| compound | space group | system | theory | remark | result |
|---|---|---|---|---|---|
| CmPd3 | Pm-3m | neutral Pd vacancy, 32-atom cell | DFT-PBEsol | - | net spin moment of the cell 0.000 μB; largest spin moment on one atom 6.611 μB |
| Ga₃LaZn | No. 2 | neutral La-on-Zn antisite defect (La_Zn), 30-atom simulation cell | r2SCAN+SOC | - | density of states within about 0.4 eV of the Fermi level 0.311 states/eV per atom |
| N₃Nb₂Ti | No. 187 | - | rev-vdW-DF2 | - | density of states within about 0.2 eV of the Fermi level 0.415 states/eV per atom |
| BiKSr | No. 194 | - | DFT-r2SCAN | - | electron effective mass 0.08 m_e |
| Mg₅Ni | No. 123 | (110) slab, 4.4 Å thick layer | PET-MAD-S 1.6 (machine-learned potential) | - | surface energy 0.90 J/m2 |
| BiCaIO₂ | No. 63 | - | DFT-HSE06 | - | lattice constant a 5.740 Å; lattice constant b 13.43 Å; lattice constant c 5.646 Å; density 6.227 g/cm³; mean distance to the nearest neighbour 2.509 Å; shortest distance between two atoms 2.215 Å |
| NO₃Sc₃ | No. 11 | substitutional Si on the N site (Si_N), on 1 of 4 sublattice sites | DFT-HSE06 | - | calculated widest gap near the Fermi level 0.860 eV; calculated gap between filled and empty levels 0.562 eV; net spin moment of the cell 1 μB; largest spin moment on one atom 0.235 μB |
| CuSe₃TiTl | No. 11 | - | DFT-r2SCAN | - | onset of strong absorption (10 per μm) 1.323 eV; reflectance at 589 nm 38.23 %; refractive index at 589 nm 3.562; extinction coefficient at 589 nm 1.502; refractive index at 193 nm 1.595; extinction coefficient at 193 nm 1.778 |
| MgMnSn | P4/nmm | - | DFT-r2SCAN | - | density of states within about 0.4 eV of the Fermi level 0.431 states/eV per atom; spin polarisation near the Fermi level -28.92 %; largest spin moment on one atom 4.063 μB |
| Ag₂Ge₂LaSr | No. 164 | - | DFT-r2SCAN | - | volume 25.0 Å³/atom |
| Al₅As₃GaP₃ | No. 25 | - | DFT-PBEsol | - | lattice constant a 3.941 Å; lattice constant b 3.941 Å; lattice constant c 16.70 Å |
| Ba₂F₆Ni | No. 164 | - | HSE12s | - | magnetic moment 0.22 μB/atom |
| Al₄NbNi₂Ta | No. 8 | - | rev-vdW-DF2 | - | density of states within about 0.2 eV of the Fermi level 0.750 states/eV per atom |
| nickel sulfate | No. 63 | neutral S-site vacancy (V_S), 48-atom simulation cell | DFT-r2SCAN | not the ground state; doubtful | net spin moment of the cell 16 μB |
| γ-N₃Nb₄ | - | substitutional Ag on the Nb site (Ag_Nb) (5-fold site), on 1 of 20 sublattice sites | DFT-PBEsol | - | density of states within about 0.4 eV of the Fermi level 0.414 states/eV per atom |
| In3GaPAs3 | Cm | (010) surface, 4.2 Å film | DFT-PBEsol | - | surface energy 0.48 J/m2 |